Computed values

aluminum molybdenum oxide Al$_{6}$MoO$_{12}$ (R$\bar{3}$, rhombohedral)
functional: PBEsol
K$_{0}$: 227 GPa

intermetallic Nb$_{2}$VAu$_{2}$ (I4/mmm, tetragonal)
functional: r2SCAN
E$_{form}$: -0.15 eV per atom